Calculated properties

Crystal, System, Theory, Remark, Result
a bilayer of ZrSSe (S-Zr-Se from the bottom) on HfSe2 midway between AbC AcB and AbC BaC stacking, "sites lettered from the bottom, anions in capitals, strained to a common lattice", rev-vdW-DF2, not checked against measurements, potential step (top vacuum minus bottom vacuum) -67.5 mV
bilayer of GaSe-type Ga2SSe (S-Ga-Ga-Se from the bottom) in AbbA AccA stacking, "stacking sequence read from the bottom up, capital letters denote anions", rev-vdW-DF2, not checked against measurements, potential step (top vacuum minus bottom vacuum) 530.3 mV
bilayer of boron phosphide on MoSSe (S-Mo-Se from the bottom) in AbA Ab stacking, "stacking written from the bottom layer up, anion sites capitalized, lattice mismatch fully accommodated by strain", HSE06-D3(BJ) on r²SCAN+rVV10 geometries, not checked against measurements, potential step (top vacuum minus bottom vacuum) 860.6 mV
a bilayer of PtSSe (Se-Pt-S from the bottom) on SnS2 midway between AbC AbC and AbC BcA stacking, "sites lettered from the bottom, anions in capitals, strained to a common lattice", HSE06-D3(BJ) on r²SCAN+rVV10 geometries, not checked against measurements, potential step (top vacuum minus bottom vacuum) -813.6 mV
"SnSe2 under SnSSe (Se-Sn-S from the bottom), AbC BaC-stacked bilayer", "stacking written from the bottom layer up, anion sites capitalized, lattice mismatch fully accommodated by strain", HSE06-D3(BJ) on r²SCAN+rVV10 geometries, not checked against measurements, potential step (top vacuum minus bottom vacuum) -323.9 mV
bilayer of GaSe-type GaInS2 (S-Ga-In-S from the bottom) on GaSe in AbbA CbbC stacking, "stacking written from the bottom layer up, anion sites capitalized, lattice mismatch fully accommodated by strain", HSE06-D3(BJ) on r²SCAN+rVV10 geometries, not checked against measurements, potential step (top vacuum minus bottom vacuum) -402.6 mV
parallel bilayer of CdI2-type ZnBr2 on GaSe in AbbA BcA stacking, "stacking written from the bottom layer up, anion sites capitalized, lattice mismatch fully accommodated by strain", rev-vdW-DF2, not checked against measurements, potential step (top vacuum minus bottom vacuum) 63.8 mV; interlayer shear mode frequency in the rigid-layer approximation 13.1 cm^-1; rigid-layer LBM frequency 26.8 cm^-1